{"compound": "(100) Ir₂Si surface", "space_group": "#62", "system": "10.5 Å thick layer", "method": "r2SCAN+SOC", "calculated energy gap [eV]": 0.0}
{"compound": "IrPd₂AgO₆", "space_group": "#146", "method": "SevenNet-0 (machine-learned potential)", "G_VRH [GPa]": 22.99, "isotropic Young's modulus in the Voigt–Reuss–Hill (VRH) scheme [GPa]": 65.07, "second-order elastic constant C11 [GPa]": 194.9, "second-order elastic constant C12 [GPa]": 142.4, "second-order elastic constant C13 [GPa]": 104.9, "second-order elastic constant C33 [GPa]": 126.3}
{"compound": "Mg₂Y₃Sc", "space_group": "#123", "system": "V(Y)⁰ center (next to 8 Mg and 6 Y), 54-site supercell, all Δμ = 0 relative to the elemental phases", "method": "r2SCAN meta-GGA", "formation energy [eV]": 1.9}
{"compound": "BaSrRhH₅", "space_group": "#44", "method": "RPA@r2SCAN", "ΔE_mix vs. I4mm Sr₂RhH₅ and I4mm Ba₂RhH₅ [meV atom⁻¹]": 12.44}
{"compound": "Fe₂CoPt₃", "space_group": "#65", "method": "DFT (PBEsol)", "magnetic moment [μ_B/atom]": 1.5}
{"compound": "(100) marcasite iron disulphide surface", "system": "11.0 Å thick layer", "method": "r2SCAN meta-GGA", "remark": "doubtful", "E_vac − EF [eV]": 4.7}
{"compound": "V3Cr3Ge2", "space_group": "R32", "method": "DFT (PBEsol)", "second-order elastic constant C33 [GPa]": 389.4, "second-order elastic constant C44 [GPa]": 140.7, "Poisson's ratio (Voigt–Reuss–Hill average)": 0.258, "polycrystalline longitudinal sound velocity [km/s]": 7.245, "transverse wave speed cT in a polycrystalline solid [km/s]": 4.136, "θD^el [K]": 594.1}
{"compound": "CuCdHgAlS₄", "space_group": "#82", "method": "DFT (PBEsol)", "transverse wave speed cT in a polycrystalline solid [km/s]": 2.168, "θD^el [K]": 261.9}
{"compound": "delafossite copper(I) aluminate", "space_group": "#166", "system": "Co(Cu) center, 1 out of 16", "method": "HSE06 hybrid DFT", "lattice parameter along the a axis [Å]": 2.855, "length of lattice vector c [Å]": 16.95, "mean distance between the dopant and its 2 nearest neighbours [Å]": 1.866, "change in average atomic volume [%]": 0.137}
{"compound": "Y2CoAl", "space_group": "P4/mmm", "system": "(110) surface, 4.8 Å film", "method": "HSE06 hybrid DFT", "remark": "doubtful", "DOS spin polarization near EF [%]": -44.22}
{"compound": "(101̄1) TiAg₂ surface", "space_group": "#191", "system": "6.7 Å thick layer", "method": "OFR2", "density of states within about 0.2 eV of the Fermi energy [states/eV per atom]": 0.946}
{"compound": "CaLaBi₆", "space_group": "#123", "system": "As(Bi) center (next to 8 Bi and 4 Ca), 1 out of 24", "method": "DFT (PBEsol)", "remark": "doubtful", "substitution energy [eV]": 0.1}